Crystal, Space group, Case, Theory, Remark, Ionization potential [eV]
PbClI, P3m1, "sheet, 4 layers", HSE06, doubtful, 6.8